First-principles data

gaseous AlF2I, name: difluoroiodoaluminium by G0W0@ωB97X-D3(BJ)//ωB97X-D3(BJ) (remark: not checked against measurements) → binding energy of occupied level 2 counted down from the HOMO, degenerate levels counted once 12.7 eV, binding energy of occupied level 3 counted down from the HOMO, degenerate levels counted once 15.4 eV, binding energy of occupied level 4 counted down from the HOMO, degenerate levels counted once 15.9 eV, binding energy of occupied level 5 counted down from the HOMO, degenerate levels counted once 16.6 eV, binding energy of occupied level 6 counted down from the HOMO, degenerate levels counted once 17.6 eV, binding energy of occupied level 7 counted down from the HOMO, degenerate levels counted once 21.9 eV
gaseous SnOF2, name: difluorooxotin by G0W0@ωB97X-D3(BJ)//ωB97X-D3(BJ) (remark: not checked against measurements) → binding energy of occupied level 2 counted down from the HOMO, degenerate levels counted once 13.3 eV, binding energy of occupied level 3 counted down from the HOMO, degenerate levels counted once 15.5 eV, binding energy of occupied level 4 counted down from the HOMO, degenerate levels counted once 16.1 eV, binding energy of occupied level 5 counted down from the HOMO, degenerate levels counted once 16.5 eV, binding energy of occupied level 6 counted down from the HOMO, degenerate levels counted once 18.5 eV, binding energy of occupied level 7 counted down from the HOMO, degenerate levels counted once 28.1 eV
gaseous Ga(OEt)3, name: triethoxogallium by G0W0@ωB97X-D3(BJ)//ωB97X-D3(BJ) (remark: not checked against measurements) → binding energy of occupied level 2 counted down from the HOMO, degenerate levels counted once 10.7 eV, binding energy of occupied level 3 counted down from the HOMO, degenerate levels counted once 10.9 eV, binding energy of occupied level 4 counted down from the HOMO, degenerate levels counted once 11.5 eV, binding energy of occupied level 5 counted down from the HOMO, degenerate levels counted once 13.3 eV, binding energy of occupied level 6 counted down from the HOMO, degenerate levels counted once 13.7 eV, binding energy of occupied level 7 counted down from the HOMO, degenerate levels counted once 14.3 eV
gaseous SnMeI, name: iodo(methyl)tin by G0W0@ωB97X-D3(BJ)//ωB97X-D3(BJ) (remark: not checked against measurements) → binding energy of occupied level 2 counted down from the HOMO, degenerate levels counted once 9.7 eV, binding energy of occupied level 3 counted down from the HOMO, degenerate levels counted once 10.6 eV, binding energy of occupied level 4 counted down from the HOMO, degenerate levels counted once 14.2 eV, binding energy of occupied level 5 counted down from the HOMO, degenerate levels counted once 14.8 eV, binding energy of occupied level 6 counted down from the HOMO, degenerate levels counted once 20.8 eV, binding energy of occupied level 7 counted down from the HOMO, degenerate levels counted once 22.1 eV